Q: What does revTPSS give for Ni8Hf2AsP3 (Amm2, No. 38) (remark: doubtful: it includes the strain energy of another functional's geometry)?
A: The HfNi4As2–HfNi4P2 mixing energy (P42/mnm endmembers as reference) is 3.388 meV atom⁻¹.